| compound | space group | case | functional | lowest optical phonon at the zone centre (negative if imaginary) [cm⁻¹] |
|---|---|---|---|---|
| K2Na2SnO4 | C2/m | on the lattice of K2Na2PbO4 | DFT-r2SCAN | 80.89 |